DFT results

gaseous Ni(CO)2(SMe2) (name: dicarbonyl(dimethyl sulfide)nickel) was studied in binary-encounter-Bethe (BEB) theory on Hartree-Fock orbitals with an ωB97M-V threshold (remark: not checked against measurements; its ionization threshold is unsure; Hartree-Fock's electronic state may differ from DFT's), where its total electron-impact ionization cross section at 50 eV equals 14.5 Å², its total electron-impact ionization cross section at 70 eV equals 16.3 Å², its total electron-impact ionization cross section at 100 eV equals 16.7 Å², its total electron-impact ionization cross section at 200 eV equals 14.5 Å², its total electron-impact ionization cross section at 500 eV equals 9.32 Å² and its total electron-impact ionization cross section at 1000 eV equals 5.89 Å². Within binary-encounter-Bethe (BEB) theory on Hartree-Fock orbitals with an ωB97M-V threshold, gaseous PH(NMe2) (name: (dimethylamido)hydridophosphorus) (remark: not checked against measurements) is found to have a total electron-impact ionization cross section at 50 eV of 11.2 Å², a total electron-impact ionization cross section at 70 eV of 11.7 Å², a total electron-impact ionization cross section at 100 eV of 11.2 Å², a total electron-impact ionization cross section at 200 eV of 8.73 Å², a total electron-impact ionization cross section at 500 eV of 5.03 Å² and a total electron-impact ionization cross section at 1000 eV of 3.03 Å². Within binary-encounter-Bethe (BEB) theory on Hartree-Fock orbitals with an ωB97M-V threshold, gaseous Al(AsH3) (name: (arsine)aluminium) (remark: not checked against measurements) is found to have a total electron-impact ionization cross section at 50 eV of 10.9 Å², a total electron-impact ionization cross section at 70 eV of 10.2 Å², a total electron-impact ionization cross section at 100 eV of 8.99 Å², a total electron-impact ionization cross section at 200 eV of 6.22 Å², a total electron-impact ionization cross section at 500 eV of 3.30 Å² and a total electron-impact ionization cross section at 1000 eV of 1.92 Å². Within binary-encounter-Bethe (BEB) theory on Hartree-Fock orbitals with an ωB97M-V threshold, gaseous Ge(OH) (name: hydroxogermanium) (remark: not checked against measurements) is found to have a total electron-impact ionization cross section at 50 eV of 5.50 Å², a total electron-impact ionization cross section at 70 eV of 5.58 Å², a total electron-impact ionization cross section at 100 eV of 5.28 Å², a total electron-impact ionization cross section at 200 eV of 4.07 Å², a total electron-impact ionization cross section at 500 eV of 2.35 Å² and a total electron-impact ionization cross section at 1000 eV of 1.42 Å². gaseous V(OiPr)3 (name: triisopropoxovanadium) was studied in binary-encounter-Bethe (BEB) theory on Hartree-Fock orbitals with an ωB97M-V threshold (remark: not checked against measurements; Hartree-Fock's electronic state may differ from DFT's), where its total electron-impact ionization cross section at 50 eV equals 27.8 Å², its total electron-impact ionization cross section at 70 eV equals 30.4 Å², its total electron-impact ionization cross section at 100 eV equals 30.3 Å², its total electron-impact ionization cross section at 200 eV equals 24.9 Å², its total electron-impact ionization cross section at 500 eV equals 15.0 Å² and its total electron-impact ionization cross section at 1000 eV equals 9.21 Å². gaseous AlH(OSiMe3) (name: hydrido(trimethylsiloxo)aluminium) was studied in binary-encounter-Bethe (BEB) theory on Hartree-Fock orbitals with an ωB97M-V threshold (remark: not checked against measurements), where its total electron-impact ionization cross section at 50 eV equals 15.7 Å², its total electron-impact ionization cross section at 70 eV equals 16.4 Å², its total electron-impact ionization cross section at 100 eV equals 15.8 Å², its total electron-impact ionization cross section at 200 eV equals 12.3 Å², its total electron-impact ionization cross section at 500 eV equals 7.12 Å² and its total electron-impact ionization cross section at 1000 eV equals 4.29 Å². Within binary-encounter-Bethe (BEB) theory on Hartree-Fock orbitals with an ωB97M-V threshold, gaseous SiMe2(NHSiMe3) (name: dimethyl(trimethylsilylamido)silicon) (remark: not checked against measurements) is found to have a total electron-impact ionization cross section at 50 eV of 22.1 Å², a total electron-impact ionization cross section at 70 eV of 23.2 Å², a total electron-impact ionization cross section at 100 eV of 22.3 Å², a total electron-impact ionization cross section at 200 eV of 17.3 Å², a total electron-impact ionization cross section at 500 eV of 9.98 Å² and a total electron-impact ionization cross section at 1000 eV of 6.00 Å². Within binary-encounter-Bethe (BEB) theory on Hartree-Fock orbitals with an ωB97M-V threshold, gaseous Ga(Me-amd) (name: (N,N'-dimethylacetamidinato)gallium) (remark: not checked against measurements) is found to have a total electron-impact ionization cross section at 50 eV of 16.2 Å², a total electron-impact ionization cross section at 70 eV of 17.2 Å², a total electron-impact ionization cross section at 100 eV of 16.8 Å², a total electron-impact ionization cross section at 200 eV of 13.5 Å², a total electron-impact ionization cross section at 500 eV of 8.14 Å² and a total electron-impact ionization cross section at 1000 eV of 5.03 Å². Within binary-encounter-Bethe (BEB) theory on Hartree-Fock orbitals with an ωB97M-V threshold, gaseous ReO(NMe2) (name: (dimethylamido)oxorhenium) (remark: not checked against measurements; Hartree-Fock's electronic state may differ from DFT's) is found to have a total electron-impact ionization cross section at 50 eV of 12.7 Å², a total electron-impact ionization cross section at 70 eV of 13.6 Å², a total electron-impact ionization cross section at 100 eV of 13.5 Å², a total electron-impact ionization cross section at 200 eV of 11.0 Å², a total electron-impact ionization cross section at 500 eV of 6.57 Å² and a total electron-impact ionization cross section at 1000 eV of 4.02 Å². gaseous W(CO)3(PH3) (name: tricarbonyl(phosphine)tungsten) was studied in binary-encounter-Bethe (BEB) theory on Hartree-Fock orbitals with an ωB97M-V threshold (remark: not checked against measurements; Hartree-Fock's electronic state may differ from DFT's), where its total electron-impact ionization cross section at 50 eV equals 17.5 Å², its total electron-impact ionization cross section at 70 eV equals 18.6 Å², its total electron-impact ionization cross section at 100 eV equals 18.3 Å², its total electron-impact ionization cross section at 200 eV equals 14.8 Å², its total electron-impact ionization cross section at 500 eV equals 8.84 Å² and its total electron-impact ionization cross section at 1000 eV equals 5.41 Å². Within binary-encounter-Bethe (BEB) theory on Hartree-Fock orbitals with an ωB97M-V threshold, gaseous AgCp (name: (cyclopentadienyl)silver) (remark: not checked against measurements; Hartree-Fock's electronic state may differ from DFT's) is found to have a total electron-impact ionization cross section at 50 eV of 16.3 Å², a total electron-impact ionization cross section at 70 eV of 17.1 Å², a total electron-impact ionization cross section at 100 eV of 16.6 Å², a total electron-impact ionization cross section at 200 eV of 13.3 Å², a total electron-impact ionization cross section at 500 eV of 7.95 Å² and a total electron-impact ionization cross section at 1000 eV of 4.86 Å². Within binary-encounter-Bethe (BEB) theory on Hartree-Fock orbitals with an ωB97M-V threshold, gaseous GaMe(nPr) (name: methyl(propyl)gallium) (remark: not checked against measurements) is found to have a total electron-impact ionization cross section at 50 eV of 13.9 Å², a total electron-impact ionization cross section at 70 eV of 14.6 Å², a total electron-impact ionization cross section at 100 eV of 14.1 Å², a total electron-impact ionization cross section at 200 eV of 11.2 Å², a total electron-impact ionization cross section at 500 eV of 6.68 Å² and a total electron-impact ionization cross section at 1000 eV of 4.12 Å². gaseous IrCp(CO)(NH3) (name: ammine(carbonyl)(cyclopentadienyl)iridium) was studied in binary-encounter-Bethe (BEB) theory on Hartree-Fock orbitals with an ωB97M-V threshold (remark: not checked against measurements; Hartree-Fock's electronic state may differ from DFT's), where its total electron-impact ionization cross section at 50 eV equals 22.3 Å², its total electron-impact ionization cross section at 70 eV equals 23.5 Å², its total electron-impact ionization cross section at 100 eV equals 23.0 Å², its total electron-impact ionization cross section at 200 eV equals 18.5 Å², its total electron-impact ionization cross section at 500 eV equals 11.0 Å² and its total electron-impact ionization cross section at 1000 eV equals 6.69 Å². Within binary-encounter-Bethe (BEB) theory on Hartree-Fock orbitals with an ωB97M-V threshold, gaseous HfI3 (name: hafnium triiodide) (remark: not checked against measurements; Hartree-Fock's electronic state may differ from DFT's) is found to have a total electron-impact ionization cross section at 50 eV of 19.5 Å², a total electron-impact ionization cross section at 70 eV of 19.1 Å², a total electron-impact ionization cross section at 100 eV of 17.5 Å², a total electron-impact ionization cross section at 200 eV of 12.8 Å², a total electron-impact ionization cross section at 500 eV of 7.04 Å² and a total electron-impact ionization cross section at 1000 eV of 4.16 Å². Within binary-encounter-Bethe (BEB) theory on Hartree-Fock orbitals with an ωB97M-V threshold, gaseous Hf(OiPr)3 (name: triisopropoxohafnium) (remark: not checked against measurements; Hartree-Fock's electronic state may differ from DFT's) is found to have a total electron-impact ionization cross section at 50 eV of 29.7 Å², a total electron-impact ionization cross section at 70 eV of 32.1 Å², a total electron-impact ionization cross section at 100 eV of 31.7 Å², a total electron-impact ionization cross section at 200 eV of 25.6 Å², a total electron-impact ionization cross section at 500 eV of 15.3 Å² and a total electron-impact ionization cross section at 1000 eV of 9.32 Å². gaseous Sn(CF3) (name: (trifluoromethyl)tin) was studied in binary-encounter-Bethe (BEB) theory on Hartree-Fock orbitals with an ωB97M-V threshold (remark: not checked against measurements), where its total electron-impact ionization cross section at 50 eV equals 7.29 Å², its total electron-impact ionization cross section at 70 eV equals 7.93 Å², its total electron-impact ionization cross section at 100 eV equals 7.97 Å², its total electron-impact ionization cross section at 200 eV equals 6.75 Å², its total electron-impact ionization cross section at 500 eV equals 4.24 Å² and its total electron-impact ionization cross section at 1000 eV equals 2.65 Å². Within binary-encounter-Bethe (BEB) theory on Hartree-Fock orbitals with an ωB97M-V threshold, gaseous W(NMe2) (name: (dimethylamido)tungsten) (remark: not checked against measurements; Hartree-Fock's electronic state may differ from DFT's) is found to have a total electron-impact ionization cross section at 50 eV of 13.2 Å², a total electron-impact ionization cross section at 70 eV of 13.5 Å², a total electron-impact ionization cross section at 100 eV of 12.9 Å², a total electron-impact ionization cross section at 200 eV of 10.1 Å², a total electron-impact ionization cross section at 500 eV of 5.87 Å² and a total electron-impact ionization cross section at 1000 eV of 3.55 Å². Within binary-encounter-Bethe (BEB) theory on Hartree-Fock orbitals with an ωB97M-V threshold, gaseous Fe(PF3) (name: (trifluorophosphine)iron) (remark: not checked against measurements; Hartree-Fock's electronic state may differ from DFT's; a ground state's spin is unsure) is found to have a total electron-impact ionization cross section at 50 eV of 8.01 Å², a total electron-impact ionization cross section at 70 eV of 8.79 Å², a total electron-impact ionization cross section at 100 eV of 8.98 Å², a total electron-impact ionization cross section at 200 eV of 7.88 Å², a total electron-impact ionization cross section at 500 eV of 5.14 Å² and a total electron-impact ionization cross section at 1000 eV of 3.28 Å². gaseous LuF2 (name: lutetium difluoride) was studied in binary-encounter-Bethe (BEB) theory on Hartree-Fock orbitals with an ωB97M-V threshold (remark: not checked against measurements; Hartree-Fock's electronic state may differ from DFT's), where its total electron-impact ionization cross section at 50 eV equals 5.08 Å², its total electron-impact ionization cross section at 70 eV equals 5.68 Å², its total electron-impact ionization cross section at 100 eV equals 5.91 Å², its total electron-impact ionization cross section at 200 eV equals 5.39 Å², its total electron-impact ionization cross section at 500 eV equals 3.76 Å² and its total electron-impact ionization cross section at 1000 eV equals 2.55 Å². Within binary-encounter-Bethe (BEB) theory on Hartree-Fock orbitals with an ωB97M-V threshold, gaseous Cu(CO)3 (name: tricarbonylcopper) (remark: not checked against measurements; Hartree-Fock's electronic state may differ from DFT's) is found to have a total electron-impact ionization cross section at 50 eV of 8.75 Å², a total electron-impact ionization cross section at 70 eV of 9.92 Å², a total electron-impact ionization cross section at 100 eV of 10.4 Å², a total electron-impact ionization cross section at 200 eV of 9.33 Å², a total electron-impact ionization cross section at 500 eV of 6.23 Å² and a total electron-impact ionization cross section at 1000 eV of 4.02 Å². Within binary-encounter-Bethe (BEB) theory on Hartree-Fock orbitals with an ωB97M-V threshold, gaseous Sb(NMe2)2 (name: bis(dimethylamido)antimony) (remark: not checked against measurements) is found to have a total electron-impact ionization cross section at 50 eV of 19.2 Å², a total electron-impact ionization cross section at 70 eV of 20.1 Å², a total electron-impact ionization cross section at 100 eV of 19.4 Å², a total electron-impact ionization cross section at 200 eV of 15.1 Å², a total electron-impact ionization cross section at 500 eV of 8.76 Å² and a total electron-impact ionization cross section at 1000 eV of 5.28 Å². gaseous Mo(CO)(NH3) (name: ammine(carbonyl)molybdenum) was studied in binary-encounter-Bethe (BEB) theory on Hartree-Fock orbitals with an ωB97M-V threshold (remark: not checked against measurements; Hartree-Fock's electronic state may differ from DFT's), where its total electron-impact ionization cross section at 50 eV equals 11.9 Å², its total electron-impact ionization cross section at 70 eV equals 12.5 Å², its total electron-impact ionization cross section at 100 eV equals 12.1 Å², its total electron-impact ionization cross section at 200 eV equals 9.69 Å², its total electron-impact ionization cross section at 500 eV equals 5.77 Å² and its total electron-impact ionization cross section at 1000 eV equals 3.52 Å². Within binary-encounter-Bethe (BEB) theory on Hartree-Fock orbitals with an ωB97M-V threshold, gaseous IrCp(C2H4) (name: (cyclopentadienyl)(ethylene)iridium) (remark: not checked against measurements; Hartree-Fock's electronic state may differ from DFT's) is found to have a total electron-impact ionization cross section at 50 eV of 21.4 Å², a total electron-impact ionization cross section at 70 eV of 22.5 Å², a total electron-impact ionization cross section at 100 eV of 21.8 Å², a total electron-impact ionization cross section at 200 eV of 17.3 Å², a total electron-impact ionization cross section at 500 eV of 10.2 Å² and a total electron-impact ionization cross section at 1000 eV of 6.17 Å². Within binary-encounter-Bethe (BEB) theory on Hartree-Fock orbitals with an ωB97M-V threshold, gaseous Se(NMe2) (name: (dimethylamido)selenium) (remark: not checked against measurements) is found to have a total electron-impact ionization cross section at 50 eV of 11.5 Å², a total electron-impact ionization cross section at 70 eV of 11.9 Å², a total electron-impact ionization cross section at 100 eV of 11.4 Å², a total electron-impact ionization cross section at 200 eV of 8.80 Å², a total electron-impact ionization cross section at 500 eV of 5.06 Å² and a total electron-impact ionization cross section at 1000 eV of 3.04 Å². Within binary-encounter-Bethe (BEB) theory on Hartree-Fock orbitals with an ωB97M-V threshold, gaseous AsEt2 (name: diethylarsenic) (remark: not checked against measurements) is found to have a total electron-impact ionization cross section at 50 eV of 14.8 Å², a total electron-impact ionization cross section at 70 eV of 15.3 Å², a total electron-impact ionization cross section at 100 eV of 14.6 Å², a total electron-impact ionization cross section at 200 eV of 11.2 Å², a total electron-impact ionization cross section at 500 eV of 6.43 Å² and a total electron-impact ionization cross section at 1000 eV of 3.86 Å². Within binary-encounter-Bethe (BEB) theory on Hartree-Fock orbitals with an ωB97M-V threshold, gaseous AlMe2(NMe3) (name: dimethyl(trimethylamine)aluminium) (remark: not checked against measurements) is found to have a total electron-impact ionization cross section at 50 eV of 19.4 Å², a total electron-impact ionization cross section at 70 eV of 20.2 Å², a total electron-impact ionization cross section at 100 eV of 19.3 Å², a total electron-impact ionization cross section at 200 eV of 15.0 Å², a total electron-impact ionization cross section at 500 eV of 8.61 Å² and a total electron-impact ionization cross section at 1000 eV of 5.18 Å². Within binary-encounter-Bethe (BEB) theory on Hartree-Fock orbitals with an ωB97M-V threshold, gaseous Ta(NtBu)(NEt2)2 (name: (tert-butylimido)bis(diethylamido)tantalum) (remark: not checked against measurements; Hartree-Fock's electronic state may differ from DFT's) is found to have a total electron-impact ionization cross section at 50 eV of 40.4 Å², a total electron-impact ionization cross section at 70 eV of 42.9 Å², a total electron-impact ionization cross section at 100 eV of 41.9 Å², a total electron-impact ionization cross section at 200 eV of 33.3 Å², a total electron-impact ionization cross section at 500 eV of 19.5 Å² and a total electron-impact ionization cross section at 1000 eV of 11.8 Å². Within binary-encounter-Bethe (BEB) theory on Hartree-Fock orbitals with an ωB97M-V threshold, gaseous W(OMe)2 (name: dimethoxotungsten) (remark: not checked against measurements; Hartree-Fock's electronic state may differ from DFT's; a ground state's spin is unsure) is found to have a total electron-impact ionization cross section at 50 eV of 13.0 Å², a total electron-impact ionization cross section at 70 eV of 13.8 Å², a total electron-impact ionization cross section at 100 eV of 13.5 Å², a total electron-impact ionization cross section at 200 eV of 10.9 Å², a total electron-impact ionization cross section at 500 eV of 6.55 Å² and a total electron-impact ionization cross section at 1000 eV of 4.01 Å². Within binary-encounter-Bethe (BEB) theory on Hartree-Fock orbitals with an ωB97M-V threshold, gaseous Al(NH2)2 (name: diamidoaluminium) (remark: not checked against measurements) is found to have a total electron-impact ionization cross section at 50 eV of 8.13 Å², a total electron-impact ionization cross section at 70 eV of 8.39 Å², a total electron-impact ionization cross section at 100 eV of 8.02 Å², a total electron-impact ionization cross section at 200 eV of 6.23 Å², a total electron-impact ionization cross section at 500 eV of 3.60 Å² and a total electron-impact ionization cross section at 1000 eV of 2.17 Å². Within binary-encounter-Bethe (BEB) theory on Hartree-Fock orbitals with an ωB97M-V threshold, gaseous Hf(NEtMe)3 (name: tris(ethylmethylamido)hafnium) (remark: not checked against measurements; Hartree-Fock's electronic state may differ from DFT's) is found to have a total electron-impact ionization cross section at 50 eV of 33.7 Å², a total electron-impact ionization cross section at 70 eV of 35.7 Å², a total electron-impact ionization cross section at 100 eV of 34.7 Å², a total electron-impact ionization cross section at 200 eV of 27.5 Å², a total electron-impact ionization cross section at 500 eV of 16.1 Å² and a total electron-impact ionization cross section at 1000 eV of 9.77 Å². gaseous Cu(NEtMe) (name: (ethylmethylamido)copper) was studied in binary-encounter-Bethe (BEB) theory on Hartree-Fock orbitals with an ωB97M-V threshold (remark: not checked against measurements; Hartree-Fock's electronic state may differ from DFT's), where its total electron-impact ionization cross section at 50 eV equals 12.7 Å², its total electron-impact ionization cross section at 70 eV equals 13.7 Å², its total electron-impact ionization cross section at 100 eV equals 13.8 Å², its total electron-impact ionization cross section at 200 eV equals 11.7 Å², its total electron-impact ionization cross section at 500 eV equals 7.44 Å² and its total electron-impact ionization cross section at 1000 eV equals 4.69 Å². Within binary-encounter-Bethe (BEB) theory on Hartree-Fock orbitals with an ωB97M-V threshold, gaseous ZrO (name: zirconium monoxide) (remark: not checked against measurements; its ionization threshold is unsure; Hartree-Fock's electronic state may differ from DFT's; a ground state's spin is unsure; spin-contaminated) is found to have a total electron-impact ionization cross section at 50 eV of 7.29 Å², a total electron-impact ionization cross section at 70 eV of 7.29 Å², a total electron-impact ionization cross section at 100 eV of 6.88 Å², a total electron-impact ionization cross section at 200 eV of 5.34 Å², a total electron-impact ionization cross section at 500 eV of 3.12 Å² and a total electron-impact ionization cross section at 1000 eV of 1.89 Å².